With MEAM (force field), we obtain for MnFe (space group No. 187) (P-6m2-type order, 64% pairs of dissimilar atoms) a V/N of 12.3 Å³/atom.
With r²SCAN, we obtain for ZnTiGa2 (space group P4/mmm) a Debye temperature (elastic) of 438.4 K.
With vdW-DF-C09, we obtain for ordered GaTe0.25Se0.75 (space group No. 8) (uniaxial strain ∥ [010]: +2.4%) (remark: doubtful: the differences between the cells may be largely numerical noise or rounding) a direction-averaged hole mass mh (harmonic mean) of 0.222 m₀.
With CAM-B3LYP, we obtain for Na2O (space group P63/mmc) a calculated electronic band gap of 4.29 eV.
With BLYP, we obtain for Ni3FeS4 (space group No. 121) (remark: doubtful: it includes the strain energy of another functional's geometry) a formation energy of -0.33 eV per atom.
With HSE, we obtain for CrTe2 (space group No. 58) (+0.5% equibiaxial strain in (001)) (remark: not the ground state) a maximum local spin moment of 3.070 Bohr magnetons.
Calculations on a sheet of USbAsO6 (+1% biaxial strain in its plane) with r²SCAN (remark: doubtful) yield an EA of 4.25 eV.
Calculations on CuAuLi8 (space group No. 88) with HSE yield a V/N of 16.3 Å³/atom.
With PET-MAD-S 1.6 (machine-learned potential), we obtain for SrZnSn2 (space group No. 63) a formation energy of -0.46 eV per atom.
With GGA-PBEsol, we obtain for LiLuS2 (space group No. 166) (-3% equibiaxial strain in (0001)) a V/N of 17.9 Å³/atom.
Calculations on AmI2 (space group No. 14) with GGA-PBEsol yield a minimum optical phonon frequency ω_min at the Γ point (imaginary modes negative) of 31.18 cm-1.
With GGA-PBEsol, we obtain for In5AsSb4 (space group R3m) a formation energy of -0.09 eV per atom.
With TM, we obtain for Ag3Cu3Sn2 (space group No. 47) a density of states within about 0.2 eV of the Fermi energy of 0.273 states/eV per atom.
With GGA-PBEsol, we obtain for Sc5HfN5 (space group No. 12) (P = 9 GPa) a density of states within about 0.4 eV of the Fermi energy of 0.268 states/eV per atom.
With GGA-PBEsol, we obtain for Ag2Se (space group No. 63) a bulk modulus K of 29 GPa.
With r²SCAN, we obtain for V4W (space group R-3m) (at 3 GPa) a V/N of 13.6 Å³/atom.
Calculations on C20H16Cl4Cu4P4 (space group No. 2) with HSE06+D3(BJ) yield a V/N of 12.3 Å³/atom.
With GGA-PBEsol, we obtain for Fe2Pt5Zn (space group I4/mmm) a magnetic moment of 0.82 μB per atom.
With HISS, we obtain for RhCoNi2Pt2 (space group No. 8) a density of states within about 0.2 eV of the Fermi energy of 0.339 states/eV per atom, a degree of spin polarisation around EF of -36.78 % and a maximum local spin moment of 2.393 Bohr magnetons.
Calculations on InGa4N5 (space group Cm) with GGA-PBEsol yield a V/N of 12.1 Å³/atom.
With r²SCAN+D3(BJ), we obtain for C38H22 (space group No. 14) a direction-averaged hole mass mh (harmonic mean) of 3.007 m₀.
Calculations on C9H6FeO8 (space group No. 2) (P = 1 GPa) with r²SCAN+D3(BJ) yield a calculated electronic band gap of 2.59 eV.
Calculations on Rb2GeClBr3 (space group No. 71) with r²SCAN yield a direction-averaged hole mass mh (harmonic mean) of 0.169 m₀ and a median photon energy hν for optical transitions of 5.528 eV.
With GLLB-SC, we obtain for CO2 phase III (uniaxial strain ∥ [100]: +1.2%) a direction-averaged hole mass mh (harmonic mean) of 3.641 m₀.
Calculations on CsAu2PO4 (space group No. 121) with GGA-PBEsol yield a density of states within about 0.2 eV of the Fermi energy of 0.121 states/eV per atom.
Calculations on Ir5CoAl4 (space group No. 123) (P = 10 GPa) with r²SCAN yield a density of states within about 0.2 eV of the Fermi energy of 0.274 states/eV per atom, a degree of spin polarisation around EF of -35.63 % and a maximum local spin moment of 2.163 Bohr magnetons.
With GLLB-SC, we obtain for SeS (space group P1) (+3% biaxial strain in the (001) plane) (remark: doubtful) a direction-averaged hole mass mh (harmonic mean) of 1.021 m₀.
With LDA, we obtain for BF2 (space group P42/mnm) a density of states within about 0.2 eV of the Fermi energy of 0.583 states/eV per atom.
With HSE, we obtain for CaCuZnGe2 (space group No. 119) (remark: without LO-TO splitting) a highest Γ-point phonon frequency of 258 cm-1.
Calculations on AgSc2AsSe2 (space group No. 119) with r²SCANh yield a calculated electronic band gap of 1.86 eV.
Calculations on WZn6 (space group No. 225) with HSE yield a density of states within about 0.2 eV of the Fermi energy of 0.293 states/eV per atom.
Calculations on CuGaSe2 (space group No. 72) with HSE06+D3 yield a calculated Eg^dir of 2.457 eV and a direction-averaged hole mass mh (harmonic mean) of 0.479 m₀. Experimentally, CuGaSe2 (I-42d) has a hole mass of 1.2 m_e. Experimentally, CuGaSe2 (chalcopyrite, I-42d) has a band gap of 1.68 eV (300 K).